Within HSE06, the (11-20) SrCa2Mg2Ga2 surface (R-3m, #166) (7.3 Å thick film) (remark: doubtful: it includes the strain energy of another functional's geometry) is found to have a surface energy σ of 0.7 J m⁻².
GaAlS3 (Pnma) was studied in HISS, where its theoretical Eg equals 4.3 eV.
Within HSEsol, a two-dimensional crystal of Mg2CoBr6 (P-31m, #162) (1L) is found to have a magnetic moment per atom of 0.3 μB per atom.
Within PET-OMAD-S (machine-learned potential), CaAuAl (P-62m, #189) is found to have an elastic constant C44 of 39.62 GPa, a Voigt-Reuss-Hill Poisson ratio ν_VRH of 0.307, an isotropic aggregate VP of 3.972 km/s, a polycrystalline transverse sound velocity of 2.094 km/s and an elastic-constant Debye temperature TD of 253.6 K.
The (010) surface of HfNb2MoC4 (C2/m) (7.9 Å film) was studied in r²SCAN, where its surface energy σ equals 3.1 J m⁻².
CaSc2Pd2 (P4/mbm, #127) was studied in LDA, where its mean density of states in a window of roughly ±0.4 eV centred on EF equals 0.863 states/eV per atom.
Within LDA, the (111) L12 ZrAl3 surface (11.8 Å thick film) is found to have a mean density of states in a window of roughly ±0.2 eV centred on EF of 0.315 states/eV per atom.
Within PBEsol, substitutional Zr on the Ta site (Zr_Ta) (site 2 of 2) in HfTa2NbC4 (Pmm2, #25) (substitution level 1/8) is found to have a mean density of states in a window of roughly ±0.4 eV centred on EF of 0.308 states/eV per atom.
Within HSE06, Pb8Te (I4/mmm, #139) (remark: doubtful: it includes the strain energy of another functional's geometry) is found to have a formation energy of 0.0 eV/atom.
SrSnS2 (Pmc21) was studied in HSE06, where its theoretical largest gap near EF equals 0.414 eV and its theoretical E_gap (HOMO-LUMO) equals 0.414 eV.
Within HSE06, a neutral Pt-on-Rh antisite (Pt_Rh) (next to 3 Ga, 1 Pt and 8 Rh) in Rh6PtGa (C2/m, #12) (32-atom cell, μi = μi(pure element)) (remark: doubtful: it includes the strain energy of another functional's geometry) is found to have a formation energy E_f of -0.1 eV.
Within optPBE-vdW, Nb4ReMo (P2/m, #10) is found to have a theoretical Eg of 0.0 eV.
Ba3SrTaNbO9 (P3m1) was studied in PBEsol, where its maximum phonon frequency at Γ (simulation cell) equals 828.1 1/cm.
Within HSE12s, the (110) surface of CsO (Cmce) (13.3 Å film) is found to have a theoretical lowest direct bandgap of 2.044 eV.
Within PET-OMat-S (machine-learned potential), substitutional Zr on the Pt site (Zr_Pt) in sudovikovite (PtSe2) (substitution level 1/9) (remark: doubtful: it includes the strain energy of another functional's geometry) is found to have a substitutional energy of -1.6 eV.
Within PBEsol, the (10-10) surface of RuCoCu (P-3m1) (6.7 Å film) is found to have a mean nearest-neighbour distance of 2.423 angstrom, a film thickness (nucleus to nucleus) of 5.627 angstrom and a smallest interatomic separation of 2.289 angstrom.
Within r²SCAN, a neutral Si-on-Ge antisite (Si_Ge) in GeSi5 (P-6m2, #187) (48-atom simulation cell, Si-rich chemical potentials) is found to have a formation energy E_f of 0.1 eV.
A neutral S-on-Se antisite (S_Se) (site 4 of 4) in In8TeS3Se4 (Pm, #6) (32 atoms/cell) was studied in r²SCAN+D3(BJ), where its theoretical largest gap near EF equals 0.983 eV and its theoretical E_gap (HOMO-LUMO) equals 0.983 eV.
Within SG4, the (10-10) MgYSc2Zn4 surface (R-3m, #166) (6.8 Å thick film) is found to have a work function Φ of 3.4 eV.
Within PBEsol, Ti4Nb2CN5 (C2/m) is found to have a mean density of states in a window of roughly ±0.4 eV centred on EF of 0.396 states/eV per atom, a G_VRH of 193.4 GPa, a polycrystalline Young's modulus (Hill) of 479.2 GPa, a Voigt-Reuss-Hill Poisson ratio ν_VRH of 0.239, an isotropic aggregate VP of 9.330 km/s and a polycrystalline transverse sound velocity of 5.464 km/s.
A (100) film of YMnPdSi2 (about 8 Å thick, with Re for the outermost Mn) was studied in PBEsol, where its work function Φ equals 4.5 eV.
Within HSE06, LaTlInBiSe4 (P2/m, #10) is found to have a formation energy of -1.0 eV/atom.
Within MS0, ScMo2In4 (I4/mmm) is found to have a formation energy of 0.0 eV/atom.
the (100) Ga3Al2P3Sb2 surface (Imm2, #44) (6.1 Å thick film) was studied in HSE06, where its electron affinity (EA) equals 4.7 eV.